Computed values

Ta3NbW2C3 in P3m1, P3m1 configuration, 0% heteroatomic pairs
functional: HSEsol
near-Fermi-level density of states (DOS, window half-width ≈ 0.4 eV): 0.285 states/eV per atom

LaBi (lanthanum bismuthide) in P4/mmm, at 1.5 GPa
functional: SCAN
remark: doubtful
⟨v_F⟩: 3.830 10⁵ m/s

CoPdSi in P4/nmm
functional: DFT-HSE06
computed energy gap: 0.00 eV

C4H12Br4FeAs in F-43m
functional: TASK
net magnetization: 0.23 μ_B/atom

Hf2TiPd2Ni2Sb4 in Pm
functional: DFT-HSE06
computed energy gap: 0.00 eV

Pt2PdMn3 in P3m1, FM spin arrangement
functional: DFT-PBEsol
computed energy gap: 0.00 eV

Ta2W3 in I4/mmm
functional: DFT-HSE06
bulk modulus B_0: 277 GPa

FeNi2Se4 in C2/m, spins up-up-down
functional: BLYP
remark: doubtful: it includes the strain energy of another functional's geometry
energy referenced to the calculation started from parallel spins: -4.629 meV per Fe atom